First-principles data

* TaRu2Al (P4/mmm), sheared by +5.4% between the [100] and [001] axes: PET-OMat-S (machine-learned potential) strain-induced change in total energy 14.09 meV/atom, shear stress τ 5.632 GPa
* hexagonal-diamond germanium, sheared by +3.6% between the [11-20] and [0001] axes: AM05 strain-induced change in total energy 3.522 meV/atom, shear stress τ 1.317 GPa
* Sc2TiSiO7 (Cm), -1.2% (001) biaxial strain: PET-MAD-S 1.6 (machine-learned potential) strain-induced change in total energy 2.598 meV/atom, avg. in-plane stress (+ = tension) -2.866 GPa
* ordered AlP0.25As0.75 (P-43m), +2% uniaxial strain parallel to [001]: PET-OMat-S (machine-learned potential) strain-induced change in total energy 2.282 meV/atom, uniaxial stress (tension positive) 1.610 GPa
* cesium lithium chromate (F-43m), +3% (111) biaxial strain: AM05 strain-induced change in total energy 6.095 meV/atom, avg. in-plane stress (+ = tension) 1.719 GPa
* BaZrAl8 (C2/m), +1.2% uniaxial strain along [010]: MACE-MPA-0 (machine-learned potential) strain-induced change in total energy 0.520 meV/atom, uniaxial stress (tension positive) 0.646 GPa
* Si3H (P-3m1), +1% biaxial strain in the (0001) plane: rev-vdW-DF2 strain-induced change in total energy 2.036 meV/atom, avg. in-plane stress (+ = tension) 1.827 GPa
* MnFe2Ni9 (P-3m1), +1.5% (0001) biaxial strain: MEAM (force field) strain-induced change in total energy 5.135 meV/atom, avg. in-plane stress (+ = tension) 4.693 GPa
* ordered GaTe0.375Se0.375S0.25 (Cm), +3% uniaxial strain parallel to [010]: PBE+D3(BJ) strain-induced change in total energy 5.109 meV/atom, uniaxial stress (tension positive) 2.144 GPa
* gold(I) bromide (P42/ncm), -4.5% uniaxial strain parallel to [100]: PBE+D4 strain-induced change in total energy 2.642 meV/atom, uniaxial stress (tension positive) -0.679 GPa
* CaMg2PBi (P3m1), +2.4% (11-20) biaxial strain: MACE-MPA-0+D3(BJ) (machine-learned potential) strain-induced change in total energy 6.656 meV/atom, avg. in-plane stress (+ = tension) 1.718 GPa
* Sn3SiC4 (P-43m), +1.2% biaxial strain in the (001) plane: PBE strain-induced change in total energy 3.200 meV/atom, avg. in-plane stress (+ = tension) 2.846 GPa
* ordered Mg0.5Cd0.5SnO3 (Pmn21), (001) plane strained biaxially by +1.5%, remaining dimensions unchanged: MACE-MPA-0 (machine-learned potential) strain-induced change in total energy 5.944 meV/atom, avg. in-plane stress (+ = tension) 5.085 GPa
* ordered Ge0.625Si0.375 (Cm), -1.5% (001) biaxial strain: Tersoff (force field) strain-induced change in total energy 5.506 meV/atom, avg. in-plane stress (+ = tension) -2.769 GPa
* h-MgO (P63/mmc), -2.4% biaxial strain in the (11-20) plane: rigid-ion Morse (force field) strain-induced change in total energy 5.666 meV/atom, avg. in-plane stress (+ = tension) -3.317 GPa
* PdAuAg2 (Pmm2), -2% (001) biaxial strain: EAM (force field) strain-induced change in total energy 7.784 meV/atom, avg. in-plane stress (+ = tension) -3.916 GPa